| crystal | functional | remark | result |
|---|---|---|---|
| amorphous Al<sub>2</sub>O<sub>3</sub>/largely disordered IrTi interface, with 7 interfacial O atoms per nm² | DFT (r2SCAN) | a learned potential made the glass; this method failed its lab check | gate electrode EWF 4.796 eV |
| crystalline Nb3ZrN4 on amorphous HfO2 with 4.5 O/nm² between them | DFT (r2SCAN) | a learned potential made the glass; this method failed its lab check | gate electrode EWF 4.780 eV |
| amorphous HfO<sub>2</sub>/crystalline Au interface | DFT (r2SCAN) | a learned potential made the glass; this method failed its lab check | gate electrode EWF 5.140 eV |
| amorphous HfSiO<sub>4</sub>/crystalline Hf<sub>3</sub>YN<sub>4</sub> interface, with 7 interfacial O atoms per nm² | DFT (r2SCAN) | a learned potential made the glass; this method failed its lab check | gate electrode EWF 4.581 eV |
| largely disordered Cu3Ba on amorphous Al2O3 with 4.5 O/nm² between them | DFT (r2SCAN) | a learned potential made the glass; this method failed its lab check | gate electrode EWF 3.657 eV |
| amorphous Al<sub>2</sub>O<sub>3</sub>/crystalline Mo<sub>3</sub>Zr interface, with 7 interfacial O atoms per nm² | DFT (r2SCAN) | a learned potential made the glass; this method failed its lab check | gate electrode EWF 4.361 eV |
| amorphous Al<sub>2</sub>O<sub>3</sub>/crystalline Pd<sub>3</sub>Pt interface, with 7 interfacial O atoms per nm² | DFT (r2SCAN) | a learned potential made the glass; this method failed its lab check | gate electrode EWF 7.042 eV |
| Pt3Tc on amorphous Al2O3 | DFT (r2SCAN) | a learned potential made the glass; this method failed a lab check: effective work function on HfO₂ | gate electrode EWF 5.100 eV |
| amorphous ZrO<sub>2</sub>/La<sub>3</sub>Sc interface | DFT (r2SCAN) | a learned potential made the glass; this method failed a lab check: effective work function on HfO₂ | gate electrode EWF 3.582 eV |
| crystalline Zr3ScN4 on amorphous ZrO2 with 4.5 O/nm² between them | DFT (r2SCAN) | a learned potential made the glass; this method failed its lab check | gate electrode EWF 3.906 eV |
| crystalline NbSc on amorphous Al2O3 with 4.5 O/nm² between them | DFT (r2SCAN) | a learned potential made the glass; this method failed its lab check | gate electrode EWF 3.481 eV |
| crystalline TiN on amorphous HfSiO4 | DFT (r2SCAN) | a learned potential made the glass; this method failed its lab check | gate electrode EWF 3.816 eV |
| amorphous Al<sub>2</sub>O<sub>3</sub>/crystalline Rh interface, with 7 interfacial O atoms per nm² | DFT (r2SCAN) | a learned potential made the glass; this method failed its lab check | gate electrode EWF 6.451 eV |
| amorphous HfO<sub>2</sub>/W<sub>3</sub>N interface | DFT (r2SCAN) | a learned potential made the glass; this method failed a lab check: effective work function on HfO₂ | gate electrode EWF 3.917 eV |
| amorphous ZrO<sub>2</sub>/largely disordered Ir<sub>3</sub>Ba interface, with 7 interfacial O atoms per nm² | DFT (r2SCAN) | a learned potential made the glass; this method failed its lab check | gate electrode EWF 4.501 eV |
| largely disordered BeHf on amorphous Al2O3 | DFT (r2SCAN) | a learned potential made the glass; this method failed its lab check | gate electrode EWF 3.766 eV |
| amorphous ZrO<sub>2</sub>/crystalline NbWC<sub>2</sub> interface | DFT (r2SCAN) | a learned potential made the glass; this method failed its lab check | gate electrode EWF 4.102 eV |
| amorphous Al<sub>2</sub>O<sub>3</sub>/Ir<sub>3</sub>Y interface | DFT (r2SCAN) | a learned potential made the glass; this method failed a lab check: effective work function on HfO₂ | gate electrode EWF 4.124 eV |
| amorphous ZrO<sub>2</sub>/Pt interface | DFT (r2SCAN) | a learned potential made the glass; this method failed a lab check: effective work function on HfO₂ | gate electrode EWF 5.087 eV |
| amorphous ZrO<sub>2</sub>/Ti<sub>3</sub>Si interface | DFT (r2SCAN) | a learned potential made the glass; this method failed a lab check: effective work function on HfO₂ | gate electrode EWF 3.758 eV |
| amorphous Al<sub>2</sub>O<sub>3</sub>/crystalline Ag<sub>3</sub>Ru interface, with 2 interfacial O atoms per nm² | DFT (r2SCAN) | a learned potential made the glass; this method failed its lab check | gate electrode EWF 5.439 eV |
| amorphous HfSiO<sub>4</sub>/crystalline PtV interface, with 4.5 interfacial O atoms per nm² | DFT (r2SCAN) | a learned potential made the glass; this method failed its lab check | gate electrode EWF 5.200 eV |
| amorphous ZrO<sub>2</sub>/Ir<sub>3</sub>Mo interface | DFT (r2SCAN) | a learned potential made the glass; this method failed a lab check: effective work function on HfO₂ | gate electrode EWF 4.648 eV |
| Be3Os on amorphous ZrO2 | DFT (r2SCAN) | a learned potential made the glass; this method failed a lab check: effective work function on HfO₂ | gate electrode EWF 3.750 eV |
| crystalline ZrAlN2 on amorphous HfSiO4 with 7 O/nm² between them | DFT (r2SCAN) | a learned potential made the glass; this method failed its lab check | gate electrode EWF 5.960 eV |
| amorphous ZrO<sub>2</sub>/crystalline NbC interface, with 4.5 interfacial O atoms per nm² | DFT (r2SCAN) | a learned potential made the glass; this method failed its lab check | gate electrode EWF 3.883 eV |
| amorphous SiO<sub>2</sub>/V<sub>3</sub>Sr interface | DFT (r2SCAN) | a learned potential made the glass | gate electrode EWF 2.881 eV; vacuum work function of the separated metal slab 2.448 eV; unrelaxed W<sub>ad</sub> 2.382 J/m^2 |
| Y3Cr on amorphous HfO2 | DFT (r2SCAN) | a learned potential made the glass; this method failed a lab check: effective work function on HfO₂ | gate electrode EWF 3.295 eV |
| amorphous Al<sub>2</sub>O<sub>3</sub>/Zr<sub>3</sub>Ti interface | DFT (r2SCAN) | a learned potential made the glass; this method failed a lab check: effective work function on HfO₂ | gate electrode EWF 3.692 eV |
| amorphous HfO<sub>2</sub>/MoRh interface | DFT (r2SCAN) | a learned potential made the glass; this method failed a lab check: effective work function on HfO₂ | gate electrode EWF 4.195 eV |
| amorphous HfO<sub>2</sub>/crystalline Pt interface, with 2 interfacial O atoms per nm² | DFT (r2SCAN) | a learned potential made the glass; this method failed its lab check | gate electrode EWF 5.837 eV |
| amorphous SiO<sub>2</sub>/NiTi interface | DFT (r2SCAN) | a learned potential made the glass | gate electrode EWF 3.864 eV; vacuum work function of the separated metal slab 3.657 eV; unrelaxed W<sub>ad</sub> 2.240 J/m^2 |